Calculated properties

At the r2SCAN+rVV10 level, tricarbonyl(trimethylenemethane)ruthenium adsorbed on a full inhibitor layer of 3-hexyne (bound by hexyne → C6H9* + ½ H2; 3.3 per nm²), less one molecule per cell, on bare Mo(110) (1.54 nm² cell) shows a shortest C–Mo distance between the molecule and the surface (C in the molecule, Mo in the surface) of 2.06 Å, a shortest O–Mo distance between the molecule and the surface (O in the molecule, Mo in the surface) of 1.99 Å, a z-position of the precursor Ru relative to the top heavy atom of the undisturbed layer of -1.0 Å and a net Bader charge on the adsorbed molecule of -2.14 e.